| formula | symmetry | system | theory | remark | γ_surf [J/m²] |
|---|---|---|---|---|---|
| δ-TiN (001) surface | - | t_film = 6.3 Å | DFT (PBE) | doubtful: it includes the strain energy of another functional's geometry | 1.3 |
| Mg2PCl | P3m1 | (11-20) surface, 9.9 Å film | SevenNet-l3i5 (machine-learned potential) | - | 0.5 |